Computed values

Formula	Space group	System	Theory	Remark	Result
gas-phase ligand exchange Ru(CH3)Cp(CO)2 + AlH3 → RuH(CH3)(CO)2 + AlH2Cp	-	-	transition-state theory with Eckart tunneling on r2SCAN-D4//ωB97X-D3(BJ)	not checked against measurements; in ωB97M-V at 300 °C it's limited by the products' separation, so only an upper bound	log10 rate constant (cm3 molecule-1 s-1, 100 °C, high-P limit) -24.5; log10 rate constant (cm3 molecule-1 s-1, 200 °C, high-P limit) -20.6; log10 rate constant (cm3 molecule-1 s-1, 300 °C, high-P limit) -18.1; log10 rate constant (cm3 molecule-1 s-1, 400 °C, high-P limit) -16.8
an isolated pair of neutral Be and Mn atoms	-	lowest electronic state found, head-on collision, by centre-of-mass energy	scalar-relativistic MP2	not checked against measurements	internuclear separation at closest approach for E = 3000 eV 0.1709 Å
Ge(100)-p(2×2) (clean, buckled dimers)	-	Cl atom (in Cl2HSi; bonded to Si; one of 2 alike) of reacted SiHCl3 (split into Cl2HSi (on Ge) and Cl (on Ge)), adsorption density 0.78 nm⁻²	r2SCAN ΔSCF on r2SCAN+rVV10 geometries	not checked against measurements; other products may be lower	ΔEB(Cl 2p3/2) relative to Si-bonded Cl in SiHCl3 gas -2.09 eV; ΔBE_initial(Cl 2p3/2) vs. Cl bonded to Si in SiHCl3(g) -0.16 eV; core-hole screening part of the Cl 2p3/2 CLS relative to Cl bonded to Si in an isolated SiHCl3 molecule -1.93 eV
H_i in a-InGaZnO4 (quench rate 270 K/ps)	-	average over sites	DD-PBE0 + transition-state theory with r2SCAN prefactors	a learned potential made the glass; not checked against measurements	lg(k/s⁻¹) of the lowest-barrier H⁺ hop to a different O at 100 °C, charge state +1 4.8; lg(k/s⁻¹) of the lowest-barrier H⁺ hop to a different O at 250 °C, charge state +1 7.2; lg(k/s⁻¹) of the lowest-barrier H⁺ hop to a different O at 400 °C, charge state +1 8.5
α-quartz SiO2	P3221	F on O's site next to a vacancy of O, charge -1, atom: F with 1 Si at 1.72 Å, part of the defect	r2SCAN ΔSCF	such values missed their lab check, which had only other elements	F 1s BE shift referenced to the fluorine-on-oxygen defect with charge +1 -7.15 eV; F 1s initial-state CLS vs. F_O (q = +1) -6.77 eV; final-state component of the F 1s CLS (vs. F_O with q = +1) -0.38 eV
oxygen vacancy with incorporated hydrogen near the interface between amorphous Al2O3 and the amorphous InGa3Zn2O8 beneath it	-	in the amorphous InGa3Zn2O8, 4.9 Å away from interface 1	HISS	one site in one model; a metastable level in HSE06; the glass itself may hold the carrier; the passivant doesn't stay bonded at the defect; includes a wider rearrangement of the stack; its depth differs with its charge; the same calculation in HSE06 missed its lab check	Et − Ev (+3/+2), a-InGa3Zn2O8 3.61 eV
Mo((CH3)3CN)2(N(CH3)2)2 adsorbed on Mo(110) precovered with 14.3 Si per nm²	-	1.75 nm² cell	r2SCAN+rVV10//rev-vdW-DF2	the same calculation in rev-vdW-DF2 missed its lab check on clean surfaces; an adsorbed state may be short-lived	adsorption energy E_ads (negative = bound) -2.49 eV; shift in adsorption energy vs. the clean surface (positive if weaker) 2.78 eV
isolated neutral Ne–Ge diatomic system	-	lowest-energy electronic solution found, vs. two non-interacting atoms	scalar-relativistic MP2	not checked against measurements	interaction energy at a separation of 1.1 Å 30.05 eV; interaction energy at a separation of 1.2 Å 18.69 eV; interaction energy at a separation of 1.3 Å 11.90 eV; interaction energy at a separation of 1.4 Å 7.752 eV; interaction energy at a separation of 1.5 Å 5.158 eV; interaction energy at a separation of 1.6 Å 3.492 eV
ZrO2(-111) (monoclinic phase, bare surface)	-	etch step *OH + *OH → *O + H2O(g) (H2O forming from OH and a neighbouring OH; once the site has reacted with 2 HBr), 1.33 nm^2 surface supercell	HSE06-D3(BJ)//r2SCAN+rVV10	not checked against measurements; a higher saddle may lie on the way; the initial surface may have a lower form; the saddle covers only a later part of the step; the saddle covers only part of the step	activation energy of the reverse reaction, measured from the adsorbed products 0.40 eV
single Mo adatom on the Fe(110) surface	-	-	RPBE	the same calculation in r2SCAN+rVV10 missed its lab check on barriers; functionals disagree on its spin	adatom migration barrier for hopping in the most favourable direction 0.201 eV
TiO2 in its rutile form	-	(110) film clamped to the lattice of IrO2, space group Cmm2, the ideal rutile cell's axes a ≤ b, single domain at 0 K and fixed strain	DFT-PBEsol	the same calculation in r2SCAN+rVV10 missed its lab check; the cell is polar, so this may be a frozen ferroelectric's response; undoped rutile TiO2 comes out much too soft	effective out-of-plane k value over ±1 MV/cm 82.8; induced polarization along the film normal at E = 1 MV/cm 7.24 μC/cm2; capacitive energy density at 1 MV/cm (E ⊥ film plane) 3.59 J/cm³
O in place of one Zr atom 4.3 Å below the Si-terminated ZrSi2(021) surface	-	axes c < a < b, O relaxes off the site	rev-vdW-DF2	-	height of the oxygen atom over the uppermost atoms of the pristine surface -2.92 Å; O displacement from the ideal lattice site 1.91 Å; nearest-neighbor O–Si distance 1.74 Å; nearest-neighbor O–Zr distance 2.16 Å; O Bader charge -1.59 e; maximum host-atom displacement 0.37 Å
the gas-phase dissociation TaF4(OH)⁺ → TaF3(OH)⁺ + F	-	-	ωB97M-V//ωB97X-D3(BJ)	not checked against measurements	reaction energy for dissociation at 0 K 1.47 eV
Ir on Mo's site in amorphous Mo2C	-	mean over sites	RPBE on r2SCAN geometries	not checked against measurements; a learned potential made the glass; sites were chosen for an easy hop of the host's atom	migration barrier into a neighboring Mo vacancy 0.78 eV
bare ruthenium(0001)	-	reaction NiCp2 → Ni(C5H5)* + C5H5* (NiCp2 = bis(cyclopentadienyl)nickel), simulation cell cross-section 1.01 nm²	RPBE//r2SCAN+rVV10	r2SCAN+rVV10 missed its lab check on barriers; a higher saddle may lie on the way; crowded by its periodic images	apparent barrier (transition state vs. separated reactants) -0.66 eV
a single Mo adatom on Cu(111) with Pt in a quarter of its top layer	-	-	r2SCAN+rVV10	not checked against measurements; the added element's arrangement is assumed	adatom migration barrier for hopping in the most favourable direction 0.173 eV
a shorted capacitor of polar (Pca21) Hf0.5Zr0.5O2 (001) between Si-ended WSi2(001) electrodes	-	8 cation planes thick, ordered alloy, tetragonal WSi2 strained to fit the film, abrupt single-domain model, polarization counted from cubic fluorite, at the interface that the polarization points toward	r2SCAN+rVV10	not checked against measurements; the film reconstructed here	Hf(film)–Si(electrode) contacts per unit interface area 7.6 per nm²; shortest Hf(film)–Si(electrode) distance 2.71 Å; avg. contact length, film Hf to electrode Si 2.90 Å; Zr(film)–W(electrode) contacts per unit interface area 1.9 per nm²; shortest Zr(film)–W(electrode) distance 3.40 Å; avg. contact length, film Zr to electrode W 3.40 Å
SiH2Cl adsorbate on the silicon-terminated (111) face of TiSi2 in the C54 structure	-	-	rev-vdW-DF2	-	closest Si(ads)–Ti(surf) contact 2.67 Å; minimum Si-Si bond length between adsorbate and surface 2.83 Å; Si–H bond length in the adsorbate 1.50 Å; Si–Cl bond length in the adsorbate 2.15 Å
gas-phase protolysis Rh(acac)(cod) + N2H4 → Rh(NH2NH)(cod) + Hacac	-	Hacac: acetylacetone (enol), acac: acetylacetonate, cod: 1,5-cyclooctadiene	ωB97M-V//ωB97X-D3(BJ)	this method missed its lab check on transition metals' reaction enthalpies	enthalpy of reaction at 298 K 103.7 kJ mol⁻¹; ΔG_rxn (100 °C, 1 bar) 93.7 kJ mol⁻¹; ΔG_rxn (200 °C, 1 bar) 90.6 kJ mol⁻¹; ΔG_rxn (300 °C, 1 bar) 87.4 kJ mol⁻¹; ΔG_rxn (400 °C, 1 bar) 84.0 kJ mol⁻¹
gaseous CoCl2(OMe2)⁻	-	triplet, in loosely held pieces, anion of: dichloro(dimethyl ether)cobalt	ωB97X-D3(BJ)	-	shortest d(Co–Cl) 2.178 Å; r(Co-O) 4.286 Å
AlN (wurtzite), Mg content 16.7% and V content 8.33% of cation sites	-	zero pressure, single Al36Mg8V4N48 SQS realization, uniform (no nucleation or domain walls) switching through the layered hexagonal structure	r2SCAN+rVV10	-	average displacement of the anions with respect to the cations 1.168 Å; average dynamical charge per anion along the switching path -3.02 e
SiF2I(ads) → SiFI(ads) + F(ads) on Si-terminated tetragonal MoSi2(112)	-	-	rev-vdW-DF2	this method missed its lab check; only an estimate, as no saddle converged	activation energy (Ea) relative to the adsorbed reactant state 0.30 eV
gaseous ReO2F2	-	name: difluorodioxorhenium	ωB97X-D3(BJ)	-	zero point energy (ZPE) 0.293 eV; min. harmonic vib. freq. 143 cm^-1; maximum harmonic wavenumber ν̃_max 1109 cm^-1
sinoite (disilicon dinitride oxide)	-	N vacancy defect (Vac_N), charge +2, spin 1/2, about C1 symmetry, nucleus: N with 3 Si at 1.69 to 1.74 Å, 1.69 Å from the atom with the most spin	DD-PBE0 on HSE06 geometries	this charge is never the stable one	¹⁴N Fermi contact hyperfine constant 13.1 MHz; axial part b of the ¹⁴N hyperfine interaction (A∥ = a_iso + 2b) 2.96 MHz; ¹⁴N nuclear quadrupole coupling constant -2.24 MHz; Voronoi atomic spin population ρ 0.054 electrons